Simulation summary

When the band of the Hf-O stretch of OH bonded to Hf (mixed with the motion of the slab's own bonds; the highest in wavenumber of 3 such; one mode per cell) at the reacting site before the step Hf-O-H* + GaMe3 → Hf-O-GaMe2* + CH4 (earlier: HfCl4 binds at O-H and loses Cl as HCl, then H2O replaces the grafted group's Cl with OH, releasing HCl (three times)) on α-cristobalite SiO2(101) with 4.9 single silanols per nm² (1.6 nm² cell) is calculated with r2SCAN+rVV10 (remark: less sure, as it couples to atoms that were held), the share of the named motion in the band is 75 %.